Computed values

formula	case	theory	remark	result
amorphous SiO2 with an OH coverage of 4.1 nm⁻²	etch step (*O)3Si(OH) + HF(g) + H2O(g) → (*O)2SiF(OH) + *OH + H2O(g) (HF breaking the Si-O back bond, with H2O as the proton's relay), initial d(Si–O) = 1.59, 1.61, 1.64, 1.65 Å at one Si site, 1.45 nm² supercell	RPBE//r2SCAN+rVV10	not checked against measurements; one patch of a glass that a learned potential made; one site of one small amorphous model; the surface is metastable, as it has a lower form	co-adsorption energy of both molecules before reaction (negative if bound) -0.85 eV; reaction energy (from the separated reactants to the separated products) -1.06 eV; reaction energy (from the separated reactants to the separated products, at the best site found) -1.25 eV; reaction energy (from the separated reactants to the adsorbed products, before desorption) -1.39 eV
Si0.5Ge0.5(100)-(2×1) with its dimer atoms each bearing one H	etch step (*Si)2(*SiH)GeF + HF(g) + H2O(g) → (*Si)(*SiH)GeF2 + *SiH + H2O(g) (HF breaking the Ge-Si back bond, with H2O as the proton's relay), site with one Ge atom initially bonded to one F (1.76 Å) and three Si (2.40, 2.41, 2.45 Å), 1.22 nm² surface cell	ωB97M-V//r2SCAN+rVV10	not checked against measurements; one random arrangement of the alloy	co-adsorption energy of both molecules before reaction (negative if bound) -1.00 eV
half-OH, half-H terminated Si(100)-(2×1) surface (one of each per dimer, every OH on the same side of the row)	etch step (*Si)2(*SiH)Si(OH) + HF(g) + H2O(g) → (*Si)(*SiH)SiF(OH) + *SiH + H2O(g) (HF breaking the Si-Si back bond, with H2O as the proton's relay), 1.18 nm² surface cell	r2SCAN+rVV10	not checked against measurements	co-adsorption energy of both molecules before reaction (negative if bound) -1.48 eV; reaction energy (from the separated reactants to the separated products) -0.99 eV; reaction energy (from the separated reactants to the adsorbed products, before desorption) -1.55 eV; desorption energy of the gaseous product 0.56 eV
non-crystalline Si3N4 with surface concentrations [NH2] = 4.3 nm⁻² and [NH] = 4.3 nm⁻²	etch step (*N)3Si(NH2) + HF(g) + NH3(g) → (*N)2SiF(NH2) + *NH + NH3(g) (HF breaking the Si-N back bond, with NH3 as the proton's relay), initial d(Si-N) = 1.72, 1.75, 1.77, 1.77 Å at the reacting Si, 1.77 Å bond broken, cell area 1.16 nm²	rev-vdW-DF2//r2SCAN+rVV10	not checked against measurements; one patch of a glass that a learned potential made; one site of one small amorphous model; the surface is metastable, as it has a lower form	co-adsorption energy of both molecules before reaction (negative if bound) -1.34 eV